Computed values

## CdZnSnO4 in Pmma
r2SCAN+rVV10 results
theoretical band gap: 0.8 eV

## antifluorite dimagnesium germanide, at a pressure of 3 GPa
HSE06 results
theoretical band gap: 0.5 eV
experiment: Mg2Ge (cubic, Fm-3m) at ambient pressure: band gap = 0.55 eV

## Se6SnZr2, 2D slab
BLYP results
IP: 5.4 eV

## L12 AuAg3 in Pm-3m
revPBE results
theoretical band gap: 0.0 eV

## BaSrTi2O6 in R3m
rSCAN results
volume: 12 Å3/atom

## BiGeSb3Te7 in P3m1
HSEsol results
remark: doubtful: the step to a band edge, which was taken from another method's bands, may not hold here
theoretical direct band gap: 0.378 eV

## LaLuO3 in P3m1, +2% biaxial strain in the (0001) plane
PBEsol results
volume: 14 Å3/atom

## As2GaIn4Sb3 in I-4m2
r2SCAN results
volume: 31 Å3/atom

## ScInN2 in P4/mmm
PBEsol results
E − E(Pmm2 ordering): 25.06 meV per atom

## GeHf2O8Zr in P2/m
PBEsol results
remark: without LO-TO splitting
highest-frequency Γ mode without LO–TO splitting: 790 cm-1

## Se8SnTi3 in P-4
PET-MAD-S 1.6 (machine-learned potential) results
elastic stiffness constant C44: 12.94 GPa

## SnPtS4, sheet
HSE06 results
IP: 6.8 eV

## C2Co3Hf in P6/mmm
PBE results
mean density of states in a window of roughly ±0.2 eV centred on E_F: 0.655 states/eV per atom

## TiSiO4 in P-3m1, on the lattice of HfSiO4
r2SCAN results
electron effective mass m*: 1.41 m_0

## CrFeB8 in P2/m, -3% uniaxial strain along [100]
MACE-MPA-0 (machine-learned potential) results
volume: 7 Å3/atom

## GeSeSn2Te2 in P-3m1
PBE results
remark: doubtful
isotropic shear modulus μ (Hill approximation): 32.20 GPa
modulus of elasticity (Hill average): 78.38 GPa
elastic stiffness constant C11: 86.87 GPa
elastic stiffness constant C12: 18.99 GPa
elastic stiffness constant C13: 32.69 GPa
elastic stiffness constant C33: 72.99 GPa